Calculated properties

| Compound | Space group | System | Method | Remark | Result |
|---|---|---|---|---|---|
| monoclinic Cd3ZnS4 | Cc | neutral S vacancy defect (site 2 of 4), 32-atom cell, from the pure elements | GGA-PBEsol | - | ΔE_f 2.7 eV |
| monoclinic Rh2In9 | P21/c | (001) surface, 9.7 Å film | r²SCAN | - | workfunction 4.2 eV |
| cubic MnHfF6 | Fm-3m | Ta incorporated on the Hf sublattice, 1 in 4 | GGA-PBEsol | - | net spin magnetic moment per cell 19 Bohr magnetons; max. atomic spin moment m_s 4.366 Bohr magnetons |
| V3PO7 | - | (11-20) surface slab, about 8 Å thick (on the ordered crystal's own axes), with Ti for the outermost V | GGA-PBEsol | - | IP 5.6 eV |
| rhombohedral Co4Ga3Sn | R-3m | Al incorporated on the Sn sublattice, 1 in 4 | r²SCAN | doubtful | a-axis lattice constant 4.110 Å; c lattice constant 20.22 Å; ⟨d_NN⟩ (dopant site, 8-fold coordination) 2.494 Å; change in average atomic volume -1.718 % |
| rhombohedral ZnAlPS | R3m | (11-20) surface, 5.7 Å film | HSE | - | surface energy per unit area 0.8 J/m² |
| monoclinic InGa3Al4N2P6 | Cm | - | MACE-MPA-0 (machine-learned potential) | - | formation enthalpy -0.3 eV atom⁻¹ |
| orthorhombic BeCd2O3 | Cmc21 | (110) surface, 10.0 Å film | GGA-PBEsol | - | surface energy per unit area 1.8 J/m² |